Mg incorporated on the Ge sublattice in zincblende Ge0.5Si0.5 (space group F-43m) was studied in r2SCAN, where its Bader charge of the Mg atom (defect charge 0) equals 1.50 e, its Bader charge of the Mg atom (defect charge -1) equals 1.51 e and its Bader charge of the Mg atom (defect charge -2) equals 1.53 e.
Within ωB97M-V//ωB97X-D3(BJ), the gas-phase dissociation Si(CF3)Cl → SiCl + CF3 (remark: not checked against measurements) is found to have a bond dissociation energy at 0 K of 3.05 eV.
polar orthorhombic (Pca21) HfO2 with Sr on 3.12% of the cation sites and compensating vacancies on 1.56% of the O sites ((001) film at -3% biaxial strain, one quasi-random Hf31SrO63 cell, uniform polarization reversal with oxygen crossing the cation planes, through Pbcm) was studied in r²SCAN+rVV10 (remark: this method missed its lab check; real films switch at far lower fields), where its intrinsic coercive field from the path's steepest slope (forward) equals 21.9 MV/cm and its intrinsic coercive field from the path's steepest slope (backward) equals 19.5 MV/cm.
Substitutional Ag in aluminum (Al) (space group Fm-3m) was studied in PBEsol + defect scattering theory, where its residual resistivity in the dilute limit equals 1.14 μΩ cm per at.%.
Within PBEsol ΔSCF on r²SCAN+rVV10 geometries, a surface Ga atom (bonded to 4 O, and to N of the adsorbate; 2.3 Å below the adsorbate-free surface's top heavy atom) beside intact adsorbed aniline on amorphous InGaZnO4 surface with OH at an areal density of 6.9 nm⁻² (coverage 0.86 per nm²) (remark: its lab check passed, but had no case like this; one small patch, and a learned potential made the glass; the surface is metastable, as it has a lower form; its calibration, in a metal, may not carry over) is found to have a core-level Ga 2p3/2 binding energy (from the vacuum level of the adsorbate-free surface, calibrated to one measured line) of 1121.95 eV.
Within rev-vdW-DF2, atomic H adsorbed on Ni/Si-terminated NiSi(111) is found to have a shortest bond from adsorbate H to surface Si of 1.50 Å.
vacancy-compensated Al-doped Pca2₁ HfO2, Al on 6.25% of cation sites and vacancies on 1.56% of O sites ((111) film at 0% biaxial strain, one quasi-random Hf30Al2O63 cell, single domain, axis 1 the long one and 3 along the polarization as counted from fluorite) was studied in r2SCAN (remark: not checked against measurements), where its elastic constant C11 equals 320 GPa, its elastic constant C22 equals 396 GPa, its elastic constant C33 equals 407 GPa, its elastic constant C23 equals 133 GPa, its elastic constant C13 equals 94 GPa and its elastic constant C12 equals 123 GPa.
Within PBEsol, the 180° domain wall on (100) in polar orthorhombic (Pca21) ZrO2 (with the tetragonal pattern reversed and the polar layers in register) (remark: not checked against measurements) is found to have a wall energy of 231.2 mJ/m², a barrier for the whole wall to move one step (with oxygen crossing the cation plane) of 26.9 mJ/m² and a change in polarization across the wall (with oxygen crossing the cation plane) of 132.6 μC/cm².
Within RPBE//rev-vdW-DF2, Ti(CH3) adsorbed on the N/Ti-terminated TiN(100) surface (remark: the same calculation in rev-vdW-DF2 missed its lab check) is found to have a formation energy (against Ti(s), CH4(g) and H2(g)) of 2.43 eV.
Mo(110) with adsorbed CH3CHCHC(CH3)O was studied in detailed balance with unit sticking on RPBE//rev-vdW-DF2 (remark: the same calculation in rev-vdW-DF2 missed its lab check on binding energies), where its log10 of the desorption rate constant in s⁻¹ (200 °C) equals 5.7, its log10 of the desorption rate constant in s⁻¹ (300 °C) equals 8.1 and its log10 of the desorption rate constant in s⁻¹ (400 °C) equals 9.8.
distorted cubic TaN(100), bare, with adsorbed NO (coverage 0.65 per nm², intact) was studied in RPBE (remark: the same calculation in r2SCAN+rVV10 missed its lab check; the thin slab distorts; the surface is metastable, as it has a lower form; a bond of the surface opens), where its adsorption energy (negative if bound) equals -2.56 eV.
Tetrakis(dimethylamido)hafnium adsorbed on a full inhibitor layer of bis(dimethylamino)dimethylsilane (bound by SiMe2(NMe2)2 + H* → SiC4H12N* + C2H7N; 1.7 per nm²) on a-HfO2 slab with 6.7 surface OH per nm² (1.19 nm² cell, gas at 10 Pa) was studied in transition-state theory on HSE06-D3(BJ)//r²SCAN+rVV10 (remark: not checked against measurements; one patch of a glass that a learned potential made; with estimated vibrations), where its log10 of the equilibrium fractional coverage by the intact molecule, ignoring reactions (250 °C) equals -6.2.
Within PBEsol, the band of the rock of SiH3 bonded to Si (mixed with the motion of the slab's own bonds; 4 modes per cell) at the reacting site after the step Si2H6(g) → SiH3* + SiH3* (at the two atoms of one dimer (bare Si and bare Si)) on otherwise H-passivated Si(001)-(2×1) surface (2.4 nm² cell) (remark: not checked against measurements; the product may have lower forms) is found to have an infrared intensity (per cell, field normal to the surface) of 0.6 km/mol.
Hf0.5Zr0.5O2:Ge (polar orthorhombic, Pca2_1) with Ge on 3.12% of cation sites and 1.56% of O sites vacant, the vacancies uncompensated (stress-free, one quasi-random Zr16Hf15GeO63 cell, single domain, axis 1 the long one and 3 along the polarization as counted from fluorite) was studied in r²SCAN+rVV10 (remark: not checked against measurements), where its piezoelectric constant e33 equals -1.61 C/m², its piezoelectric constant e31 equals -1.64 C/m², its piezoelectric constant e32 equals -1.73 C/m², its piezoelectric constant e15 equals -0.42 C/m² and its piezoelectric constant e24 equals 0.67 C/m².
The reaction Hf(OiPr)4 → Hf(OiPr)3* + OiPr* (Hf(OiPr)4 = tetraisopropoxohafnium) on clean (110) surface of tungsten (1.48 nm² cell, gas at 10 Pa) was studied in transition-state theory on optB88-vdW//r²SCAN+rVV10 (remark: r2SCAN+rVV10 missed its lab check on sticking probabilities; a lower path may exist), where its log10 of the rate constant of the reaction from the adsorbed state in s⁻¹ (250 °C) equals 8.5.
Within r²SCAN+rVV10//rev-vdW-DF2, the H-elimination step cyclo[C(CC)CCHCCHCH]* → cyclo[C(CC)CCCCHCH]* + H* on an Ru(10-11) slab (remark: not checked against measurements) is found to have a reaction energy (each species adsorbed separately) of 0.23 eV.
an isolated pair of neutral Zn and Ga atoms (lowest electronic state found) was studied in scalar-relativistic r²SCAN, where its highest occupied orbital energy (2 Å apart) equals -4.01 eV, its highest occupied orbital energy (2.2 Å apart) equals -3.81 eV and its highest occupied orbital energy (2.4 Å apart) equals -3.64 eV.
perovskite BaTiO3 with 1 Ba for Ti and 1 O vacancy in 8 formula units (lowest arrangement found, stress-free, space group Cm, pseudocubic axes a ≤ b ≤ c, single domain at 0 K and fixed strain) was studied in LDA (remark: the same calculation in r2SCAN+rVV10 missed its lab check; the field probably drives it into or near another form; the cell is polar, so this may be a frozen ferroelectric's response; its symmetry isn't settled), where its permittivity between fields of ±1 MV/cm (along b) equals 108, its polarization induced by 1 MV/cm (along b, in the stiffer sense) equals 6.04 μC/cm², its energy density stored at 1 MV/cm (along b, in the stiffer sense) equals 2.69 J/cm³, its polarization induced by 1 MV/cm (along b, in the softer sense) equals 12.85 μC/cm² and its energy density stored at 1 MV/cm (along b, in the softer sense) equals 7.97 J/cm³.
The reaction [C6H6N]* + Ru(tmm)(CO)3 → [C6H6N]Ru(tmm)(CO)2* + CO (Ru(tmm)(CO)3 = tricarbonyl(trimethylenemethane)ruthenium) at a full inhibitor layer of aniline (bound by aniline + OH* → C6H6N* + H2O; 3.9 per nm²) on a-Ta2O5 slab with 4.7 surface OH per nm² (1.27 nm² cell) was studied in r²SCAN+rVV10 (remark: one patch of a glass that a learned potential made; the slab has a lower form), where its Bader charge of the reacting N atom at the transition state equals -1.26 e, its Bader charge of the reacting Ru atom at the transition state equals 0.89 e and its Bader charge of the reacting C atom at the transition state equals 1.18 e.
Within HSE06 on r²SCAN+rVV10 geometries, antipolar Pbca ZrO2 with cation-site fractions of 12.5% Ta and 3.12% compensating vacancies (stress-free, one quasi-random Zr27Ta4O64 cell) (remark: not checked against measurements) is found to have a highest filled level relative to the polar Pca21 phase's (aligned at the anions) of -0.04 eV and a lowest empty level relative to the polar Pca21 phase's (aligned at the anions) of 0.00 eV.
Pt incorporated on the Sn sublattice in rutile tin dioxide (space group P42/mnm) (charge 0) was studied in r2SCAN, where its Bader charge of O (mean over 6 atoms 2.0 Å from the defect's centre) equals -1.13 e, its Bader charge of Sn (mean over 2 atoms 3.2 Å from the defect's centre) equals 2.57 e, its Bader charge of O (mean over 4 atoms 3.6 Å from the defect's centre) equals -1.28 e and its Bader charge of Sn (mean over 3 atoms 3.7 Å from the defect's centre) equals 2.57 e.
Within HSE06-D3(BJ)//r²SCAN+rVV10, the etch step Br2(g) → Br (on 1 Ga) + Br (on 1 N) (Br2 breaking its Br-Br bond) on GaN(10-10) (clean surface) (0.99 nm² cell) (remark: not checked against measurements; a lower path may exist) is found to have an activation barrier (from the adsorbed state) of 0.11 eV, a transition-state energy (relative to the separated reactants) of -1.21 eV and a reverse barrier of 1.01 eV.
Within LAK on r²SCAN geometries, an In atom (bonded to 5 O at 2.05 to 2.25 Å) in amorphous In-Ga-Zn oxide (In:Ga:Zn = 4:2:3) (defect-free, quenched sample 1) (remark: such values missed their lab check, which had only other elements; a learned potential made the glass) is found to have a quadrupole coupling C_Q of ¹¹⁵In of -216 MHz.
The etch reaction LaF3(s) + H2(g) → LaHF2(g) + HF(g) of LaF3 bulk (space group P-3c1) was studied in RPBE//r²SCAN+rVV10 (remark: only r2SCAN+rVV10 has a lab check's verdict), where its overall reaction energy per atom removed equals 4.78 eV.